formula, system, theory, remark, result
a-SiO2 with an OH site density of 4.1 sites/nm², "reaction [C8H11O2Si]* + Mo(CO)6 → [C8H11O2Si]Mo(CO)5* + CO at a full inhibitor layer of trimethoxy(phenyl)silane (bound by SiPh(OMe)3 + H* → SiC8H11O2* + CH4O; 2.1 per nm²), surface cell area 1.45 nm², p = 10 Pa", transition-state theory on r2SCAN+rVV10, not checked against measurements; one patch of a glass that a learned potential made; the slab has a lower form; with estimated vibrations, "Arrhenius activation energy of the reaction from the adsorbed state at 250 °C 1.24 eV; log10(ν / s⁻¹) of the reaction out of the adsorbed state at 250 °C 13.1; log10(k/s⁻¹) from the adsorbed state at 250 °C 1.1; lg(k_rev/s⁻¹), T = 250 °C 7.9; Ea,des of the gaseous product at 250 °C (Arrhenius) 0.15 eV; log10(A_des / s⁻¹) for the gaseous product at 250 °C 13.5"
Ru(0001) (clean surface), "reaction PhSH → SPh* + H* (by S-H scission; PhSH = benzenethiol), surface cell area 1.01 nm², p = 10 Pa", transition-state theory on rev-vdW-DF2//r2SCAN+rVV10, this method missed its lab check on sticking probabilities; the saddle may be that of another motion, "Arrhenius activation energy of the reaction from the adsorbed state at 250 °C 0.19 eV; log10(k/s⁻¹) from the adsorbed state at 250 °C 10.7; lg(k_rev/s⁻¹), T = 250 °C -2.1; log10 of the fraction of impinging molecules that react at 250 °C 0.0"
a-TiO2 with an OH site density of 4.1 sites/nm², "reaction MoCl5 → MoCl4* + Cl* at a full inhibitor layer of acetic acid (bound by AcOH + OH* → C2H3O2* + H2O; 4.1 per nm²), surface cell area 1.46 nm², p = 10 Pa", transition-state theory on optB88-vdW//r2SCAN+rVV10, not checked against measurements; one patch of a glass that a learned potential made; with estimated vibrations, "Arrhenius activation energy of the reaction from the adsorbed state at 400 °C 0.58 eV; log10(k/s⁻¹) from the adsorbed state at 400 °C 8.8; lg(k_rev/s⁻¹), T = 400 °C 10.9; log10(forward TOF / s⁻¹) at 400 °C, without the back reaction 2.2"
a-Al2O3 with an OH site density of 7.2 sites/nm², "reaction O-H* + MoCl5 → O-MoCl4* + HCl at a full inhibitor layer of butyltrihydroxysilane (bound by Si(nBu)(OH)3 + OH* → SiC4H11O3* + H2O; 3.6 per nm²), less one molecule per cell,, surface cell area 1.11 nm², p = 10 Pa", transition-state theory on rev-vdW-DF2//r2SCAN+rVV10, not checked against measurements; an unconfirmed saddle; one patch of a glass that a learned potential made; the reference layer relaxed to a lower form; the slab has a lower form; with estimated vibrations, Arrhenius activation energy of the reaction from the adsorbed state at 400 °C 0.24 eV; log10(k/s⁻¹) from the adsorbed state at 400 °C 11.4; log10 of the fraction of impinging molecules that react at 400 °C 0.0